Computed values

- SrH2 (Fm-3m): GLLB-SC computed GLLB-SC band gap 3.29 eV